SrMgHf2S6 [C2/m, No. 12], neutral vacant sulfur site (Va_S); r²SCAN; vacancy-induced Δμ_tot 0.00 Bohr magnetons
Ti2W3N5 [Cm, No. 8], neutral vacant nitrogen site (Va_N); r²SCAN; vacancy-induced Δμ_tot 0.00 Bohr magnetons